Q: What does DFT-r2SCAN give for TiAu4Zn3 (I4/mmm) (remark: doubtful: it includes the strain energy of another functional's geometry)?
A: The formation energy is -0.3 eV per atom.

Q: What does DFT-r2SCAN give for La2AgAs2O (C2/m) (+1.6% uniaxial strain along [001])?
A: The volume is 23 Å³ per atom.